Simulation summary

Q: What does r2SCAN+SOC give for RePt2 (space group Cmcm, no. 63)?
A: The volume is 14.9 A^3/atom.

Task: estimate the DFT (r2SCAN) result for Sc2CuAgSn2S6 (space group Cm, no. 8) (under uniaxial strain of +2% in the [100] direction, other dimensions fixed).
Answer: softest optical mode frequency at q = 0 (negative if unstable) 23.28 cm-1, average high-frequency dielectric constant 9.372 and direction-averaged n(0) 3.061

Task: estimate the DFT (PBEsol) result for B19 MoRh (uniaxial strain ∥ [010]: +2.4%).
Answer: unit-cell parameter a 4.358 angstrom, b-axis length 2.786 angstrom, c lattice constant 4.754 angstrom, calculated density 11.44 g/cm3, mean nearest-neighbor separation 2.687 angstrom and shortest bond length from Rh to its first coordination sphere 2.687 angstrom

Task: estimate the GFN1-xTB (tight binding) result for In3Al2As5 (space group R3m, no. 160).
Answer: volume 24.9 A^3/atom

Task: estimate the DFT (PBEsol) result for Ba2ScBiO6 (space group R-3, no. 148).
Answer: volume 14.5 A^3/atom

Task: estimate the DFT (r2SCAN) result for infinite-layer CaCuO2 (uniaxial strain ∥ [110]: -0.75%).
Answer: volume 11.6 A^3/atom

Q: What does PET-OMAD-S (machine-learned potential) give for Ba2Ca2Sb2O (space group I4/mmm, no. 139)?
A: The volume is 29.4 A^3/atom.

Task: estimate the DFT (PBEsol) result for SiSe2 (space group I-42d, no. 122) (+1.2% (001) biaxial strain).
Answer: softest optical mode frequency at q = 0 (negative if unstable) 64.42 cm-1, direction-averaged lattice contribution to the thermal conductivity at 300 K 4.711 W/m-K, κ_ph(300 K) perpendicular to the c axis 4.486 W/m-K, c-axis phonon thermal conductivity κ_ph at T = 300 K 5.161 W/m-K and orientation-averaged phonon thermal conductivity at 300 K for isotopically pure material 4.902 W/m-K